DFT results

[r2SCAN] ScSi2 in C2/c, no. 15, W_Sc center, substitution level 1/16: density of states within about 0.4 eV of the Fermi level = 0.340 states/eV per atom
[PBEsol] Cu5SnAs in P4/mmm, no. 123, V_Cu^{0} center (11-fold site), 28 atoms per supercell: density of states within about 0.4 eV of the Fermi level = 0.306 states/eV per atom
[r2SCAN+rVV10+SOC] Pt2S3 in R-3m, no. 166, Rh_Pt center (3-fold site), substitution level 1/12: density of states within about 0.4 eV of the Fermi level = 0.235 states/eV per atom
[MS-PBEl] L12 VCo3, Ni_V center, substitution level 1/8 (remark: doubtful): density of states within about 0.4 eV of the Fermi level = 0.753 states/eV per atom, spin polarisation near the Fermi level = -72.72 %, net spin moment of the cell = 19.15 μB, largest spin moment on one atom = 1.323 μB
[r2SCAN] HfTi2VSi8 in P1, no. 1: density of states within about 0.4 eV of the Fermi level = 0.362 states/eV per atom
[vdW-DF-cx] Ta3Pt in Pm-3n (remark: doubtful: the average over energy may be far from the value at the Fermi level itself, and can even change the other way): density of states within about 0.4 eV of the Fermi level = 0.984 states/eV per atom
[HSE06] MgPd6Zn5 in Cmmm, neutral Zn vacancy (site 3 of 3), 36-atom cell: density of states within about 0.4 eV of the Fermi level = 0.189 states/eV per atom
[HSE06] CaIn2Ga2 in I4/mmm, no. 139: density of states within about 0.4 eV of the Fermi level = 0.241 states/eV per atom
[HSE12s] Cu3Au-type NbIr3: density of states within about 0.4 eV of the Fermi level = 0.255 states/eV per atom
[PBEsol] AlB2-type MgB2 in P6/mmm, no. 191: density of states within about 0.4 eV of the Fermi level = 0.215 states/eV per atom
[r2SCAN] Ta2CN in Cmc21, no. 36: density of states within about 0.4 eV of the Fermi level = 0.498 states/eV per atom
[OFR2] Sc5Si3 in P63/mcm, no. 193, Y_Sc center (15-fold site), substitution level 1/30: density of states within about 0.4 eV of the Fermi level = 0.647 states/eV per atom
[r2SCAN] Pt3Ni5 in Cmmm, Co substituting for Pt (next to 8 Ni and 4 Pt), 1 in 12: density of states within about 0.4 eV of the Fermi level = 1.056 states/eV per atom, spin polarisation near the Fermi level = -67.04 %, net spin moment of the cell = 23.27 μB, largest spin moment on one atom = 2.126 μB
[PBEsol] CoNi in I41/amd, no. 141, Pt_Co center, substitution level 1/16: density of states within about 0.4 eV of the Fermi level = 1.163 states/eV per atom, spin polarisation near the Fermi level = -66.64 %, net spin moment of the cell = 35.77 μB, largest spin moment on one atom = 1.754 μB
[PBEsol] MgZr9In2 in P4/mmm, no. 123, Al_Mg center, substitution level 1/4: density of states within about 0.4 eV of the Fermi level = 0.914 states/eV per atom
[LDA] Zr3Ti3GaSb2 in P-62m, no. 189: density of states within about 0.4 eV of the Fermi level = 0.639 states/eV per atom
[optB88-vdW] ScRhCu2 in P4/mmm, no. 123: density of states within about 0.4 eV of the Fermi level = 0.228 states/eV per atom
[PBEsol] Hf7ZrV6Fe6W4 in R3m: density of states within about 0.4 eV of the Fermi level = 1.173 states/eV per atom, spin polarisation near the Fermi level = -5.87 %, largest spin moment on one atom = 0.996 μB, energy of mixing from Zr4V3Fe3W2 and Hf4V3Fe3W2 in the R-3m structure = 0.314 meV/atom
[SG4] Ti2WGe2 in P4/mbm, no. 127, Hf_Ti center, substitution level 1/12: density of states within about 0.4 eV of the Fermi level = 0.443 states/eV per atom
[PBEsol] Ba3Ni2O6 in I4/mmm, no. 139, Pt_Ni center, substitution level 1/8: density of states within about 0.4 eV of the Fermi level = 0.611 states/eV per atom, spin polarisation near the Fermi level = 1.40 %, net spin moment of the cell = 6.729 μB, largest spin moment on one atom = 0.736 μB
[r2SCAN] Ti4MnCu in P4/mmm, neutral Cu-on-Mn antisite, 24-atom cell (remark: doubtful: a missing or small moment may come from starting with too little spin, or none): density of states within about 0.4 eV of the Fermi level = 1.045 states/eV per atom
[HSE06] PbO2 in Pnma, Ta substituting for Pb, 1 in 8: density of states within about 0.4 eV of the Fermi level = 0.058 states/eV per atom
[PBEsol] Nb2Mo6CN7 in P3m1, no. 156: density of states within about 0.4 eV of the Fermi level = 0.325 states/eV per atom, shear modulus (Hill average) = 246.9 GPa, Young's modulus (Hill average) = 605.4 GPa, elastic constant C11 = 642.4 GPa, elastic constant C12 = 197.1 GPa, elastic constant C13 = 210.6 GPa
[PBEsol] Si5C in Cm, no. 8, Sb_Si center (site 5 of 10), 3.33% Sb-doped: density of states within about 0.4 eV of the Fermi level = 0.123 states/eV per atom